DFT results

According to DFT-r2SCAN, Cr incorporated on the Al sublattice in β1-Cu₃Al (1 out of 8) has an average DOS within approximately ±0.4 eV of the Fermi level of 0.266 states/eV per atom, a spin polarisation in the vicinity of the Fermi level of -0.77 %, a cell spin magnetic moment of 4.032 μB and a maximum local spin moment of 3.549 μB.

At the DFT-r2SCAN level, a neutral Cu vacancy in BaSrCu₂S₂F₂ (space group P4mm) (32-atom simulation cell) shows an average outward breathing displacement of the defect's nearest neighbours of 0.032 Å and a largest host-atom relaxation distance of 0.109 Å.

At the DD-r2SCANH level, Dy incorporated on the Y sublattice in yttrium scandium oxide YScO₄ (space group Cm) (1 out of 4) (remark: doubtful: the k-points may have missed a band edge, or a crossing of bands) shows a calculated largest spacing between adjacent energy levels near the Fermi level of 6.588 eV and a calculated highest occupied to lowest unoccupied eigenvalue gap of 6.588 eV.

According to RS-DDH, N incorporated on the O sublattice in K₃WO₃F₃ (space group R3) (1 out of 9) has a calculated highest occupied to lowest unoccupied eigenvalue gap of 4.452 eV, a cell spin magnetic moment of 1 μB and a maximum local spin moment of 0.639 μB.

According to DFT-HSE06, Li substituting for Au in AuInSn (space group P63mc) (1 in 8) has a substitution energy of -0.15 eV.

According to HSE12s, Pt3Si (space group I4/mcm) has an average DOS within approximately ±0.4 eV of the Fermi level of 0.241 states/eV per atom.

At the DFT-PBEsol level, the Mn-Pd-Ni compound Mn₄PdNi₅ (space group Pmmm) shows a volume of 11.9 Å3/atom.

According to DFT (LDA), Pd2Au2Al (space group I4/mmm) has a volume of 14.9 Å3/atom.

According to MACE-MPA-0 (machine-learned potential), a neutral Ni-on-Co antisite defect (site 3 of 4) in Fe-Co-Ni compound Fe₈Co₇Ni (space group I4/mmm) (32-atom supercell, referenced to the pure elements) has an E_form of 0.32 eV.

At the vdW-DF3-opt1 level, Ge incorporated on the O sublattice in CuO (copper(II) oxide) (space group P4₂/mmc) (Ge doping level: 12.5%) shows an average DOS within approximately ±0.4 eV of the Fermi level of 0.479 states/eV per atom.

At the DFT-r2SCAN level, a neutral H interstitial in SrZnB2O5 (space group C2) (27-atom cell, from the pure elements) shows an E_form of 2.99 eV.

At the DFT-PBEsol level, the V-Pt compound V₇Pt (space group Im3̄m) shows an average DOS within approximately ±0.4 eV of the Fermi level of 1.125 states/eV per atom.

At the DFT-PBEsol level, a (11-20) film of LiBr (about 8 Å thick, with I for the outermost Br) shows a valence band maximum below the vacuum level of 6.79 eV.

At the DFT-r2SCAN level, Sn substituting for Ge in GeSi8C (space group Cm) (1 in 4) shows a unit-cell parameter a of 19.43 Å, a lattice constant b of 3.712 Å, a c-axis lattice parameter of 5.261 Å, a doped-site bond distance d_avg, averaged over the 4 nearest neighbours of 2.518 Å and a ΔV_atom/V_atom of 1.279 %.

At the DFT-PBEsol level, a neutral Hg-on-Te antisite defect (site 4 of 6) in cadmium mercury zinc telluride Cd₃HgZn₂Te₆ (space group P3m1) (36-atom simulation cell) shows a calculated largest spacing between adjacent energy levels near the Fermi level of 0.214 eV and a calculated highest occupied to lowest unoccupied eigenvalue gap of 0.000 eV.

According to DFT-HSE06, a neutral K-on-Tl antisite defect in potassium thallium chloride K₂TlCl₃ (space group Immm) (30-atom supercell, referenced to the pure elements) has an E_form of -2.01 eV.

According to AM05, a neutral Zr vacancy (4-fold site) in Zr3Ge (space group P1) (32-atom cell) has an average DOS within approximately ±0.4 eV of the Fermi level of 1.038 states/eV per atom.

At the DFT-HSE06 level, a (110)-oriented surface of Ba-Zn-In compound Ba₂ZnIn (space group Fm3̄m) (d_slab = 8.7 Å) (remark: doubtful: it includes the strain energy of another functional's geometry) shows a γ_surf of 0.45 J m-2.

At the PBE0@PBE level, ordered SnS₁.₅Se₀.₅ (space group P3m1) shows a calculated largest spacing between adjacent energy levels near the Fermi level of 2.100 eV and a calculated highest occupied to lowest unoccupied eigenvalue gap of 2.100 eV.

According to rVV10, As incorporated on the Se sublattice in TaMoS₃Se (space group R3m) (1 out of 4) has a substitution energy of 1.39 eV.

According to DFT-r2SCAN, Hf incorporated on the Sc sublattice (next to 2 In and 10 Sc) in Sc-In compound Sc₇In (space group Fm3̄m) (1 out of 28) (remark: doubtful: the average over energy may be far from the value at the Fermi level itself, and can even change the other way) has an average DOS within approximately ±0.4 eV of the Fermi level of 1.364 states/eV per atom.

At the HSEsol level, the lithium tin bismuth telluride LiSn₃BiTe₅ (space group R3m) shows a calculated direct band gap of 0.510 eV.

According to DFT-PBEsol, a neutral Mg vacancy (6-fold site) in Mg₂Ge₃O₈ (space group P6₃mc) (26-atom simulation cell) has a cell spin magnetic moment of 2 μB and a maximum local spin moment of 0.323 μB.

At the DFT-r2SCAN level, Sn incorporated on the Pb sublattice (site 3 of 3) in ordered PbSe₀.₂₅Te₀.₇₅ (space group Pmmm) (1 out of 16) shows a unit-cell parameter a of 4.550 Å, a lattice constant b of 6.452 Å, a c-axis lattice parameter of 9.107 Å, a doped-site bond distance d_avg, averaged over the 6 nearest neighbours of 3.185 Å and a ΔV_atom/V_atom of -0.483 %.

According to WC, the barium calcium technetium oxide Ba₂CaTcO₆ (space group I4/m) has an average DOS within approximately ±0.4 eV of the Fermi level of 0.508 states/eV per atom.

According to DFT-r2SCAN, Bi incorporated on the Hg sublattice in zinc-blende mercuric selenide (1 out of 16) has a calculated largest spacing between adjacent energy levels near the Fermi level of 0.208 eV and a calculated highest occupied to lowest unoccupied eigenvalue gap of 0.000 eV. Experiment gives undoped HgSe (F-43m) a band gap of 0.0 eV (zero-gap material).

At the DFT-HSE06 level, the (001) surface of CrPd3Au (space group C2/c) (9.0 Å film) (remark: not the ground state) shows an E_vac − E_F of 4.80 eV.

At the HISS+SOC level, Ca₄N₂BrI (space group R3̄m) shows a calculated direct band gap of 3.777 eV.

According to DFT-HSE06, SrGeN₂(110) surface (space group I4̄2d) (d_slab = 4.0 Å) has a γ_surf of 1.09 J m-2.

According to r2SCAN+D3(BJ), a sheet of Sn2ZnO3 (space group Pmmn) (1 layer) has a valence band maximum below the vacuum level of 5.52 eV.

At the DFT-HSE06 level, γ-tellurium dioxide(100) surface (space group P2₁2₁2₁) (d_slab = 10.7 Å) shows a calculated band-gap energy of 3.95 eV. Measurements on bulk TeO2 (α, P41212) find an optical gap of 3.75 eV.

At the DFT-PBEsol level, Ag substituting for Mo in MoP2 (space group Cmc21) (1 in 12) shows a substitution energy of 4.04 eV.